| compound | symmetry | system | method | remark | result |
|---|---|---|---|---|---|
| bare W(110) substrate | - | ordered monolayer of the thiol C6H5F9S (R-SH → RS* + ½ H2, R = 1H,1H,2H,2H-perfluorohexyl), molecules packed at 2.83 per nm², 1 to a cell | optB88-vdW on rev-vdW-DF2 geometries | this kind of calculation missed its lab check; such changes were mostly too negative; noisy by about 0.05 eV | work function change upon coating -0.19 eV |
| TiAl3 | I4/mmm | Sn on Ti's site, rich limits set by the pure elements or spontaneous vacancies, ignoring other compounds | PBEsol on r2SCAN geometries | not checked against measurements | E_sol(Sn), Ti-rich, μ_Sn = E_bulk(Sn) 3.04 eV; E_sol(Sn), Al-rich, μ_Sn = E_bulk(Sn) 1.43 eV |
| gas-phase reaction BCl2(OSiH3) → BCl(OSiH3) + Cl | - | - | PBE0-D3(BJ) | - | interatomic distance from boron to the chlorine atom of the leaving ligand in the reactant 1.765 Å; total Wiberg-Mayer bond index to the leaving ligand 1.13; k_rel (relaxed force constant) of the bond undergoing dissociation 321 N/m; Bader charge of the leaving ligand in the reactant -0.71 e; unrelaxed electronic dissociation energy 504 kJ mol⁻¹ |
| Si dangling bond back-bonded to three Si atoms near the interface of a Si(001)/SiO2/HfO2 stack | - | 0.6 Å into the Si from interface 4, the lower (001) face of Si against SiO2, total charge 0, reaction: Si• + H2 → Si-H + H | DFT (r2SCAN) | one path at one site in one model; the released atom ends up bonded, not free; an end point may not be fully relaxed; the path dips below its end; the same calculation in HSE06 missed its lab check | E_FS relative to neutral DB + H2(g) 0.60 eV |
| the gas-phase ion-pair formation e⁻ + OsOF4 → OsOF3⁺ + F⁻ + e⁻ | - | - | PBE0-D3(BJ)//ωB97X-D3(BJ) | not checked against measurements | reaction threshold energy from thermochemistry at 0 K 10.90 eV |
| non-crystalline In-Ga oxide of metal composition In:Ga = 1:1 | - | In atom (bonded to 5 O and 1 H; to 6 O without the defect; 1.95 Å from the defect) at an O vacancy holding two H (charge +2; as one H on metal and a hydroxyl; the missing O was bonded to 1 In and 2 Ga; nearest metals In at 2.0 Å, Ga at 2.2 Å, Ga at 2.2 Å, Ga at 3.2 Å and In at 3.3 Å) | HSE06 on r2SCAN geometries | such values missed their lab check, which had only other elements; a learned potential made the glass; the structure isn't a minimum in HSE06 | ¹¹⁵In quadrupolar coupling constant C_Q 144 MHz |
| anatase TiO2 (100) (bulk I41/amd, free-standing slab, 8 cation layers) | - | in-plane lattice: relaxed, reference area: as cut, surfaces: bare | r2SCAN+rVV10 | not checked against measurements | lower principal in-plane strain from the bulk's lattice (positive if tensile) -0.90 %; higher principal in-plane strain from the bulk's lattice (positive if tensile) -0.41 %; energy gained by relaxing the in-plane lattice 4.2 meV per cation |
| a-Ta2O5 slab with 4.7 surface OH per nm² | - | reaction Ru(tmm)(CO)3 → Ru(tmm)(CO)2* + CO (Ru(tmm)(CO)3 = tricarbonyl(trimethylenemethane)ruthenium) at a full inhibitor layer of ethanol (bound by EtOH + OH* → C2H5O* + H2O; 4.7 per nm²), less one molecule per cell,, in-plane cell area 1.27 nm², pressure of the gas 10 Pa | transition-state theory on r2SCAN+rVV10 | not checked against measurements; a higher saddle may lie on the way; from a constrained structure, not a true saddle; one patch of a glass that a learned potential made; the constraint may raise the top; the slab has a lower form; with estimated vibrations | log10(A / s⁻¹) for the reaction from the adsorbed state at 250 °C 12.8; log10[k(250 °C)/s⁻¹] for the adsorbed precursor state reacting -20.0 |